DFT results

- adsorption of CF4 on fluorinated anatase TiO2(101) bearing 5.2 terminal and 5.2 bridging F per nm², non-dissociative adsorption, θ = 0.86 nm⁻²: r²SCAN+rVV10 smallest interatomic distance between non-bonded adsorbate F and surface Ti atoms 3.70 Å, maximum change in C–F bond length upon adsorption 0.007 Å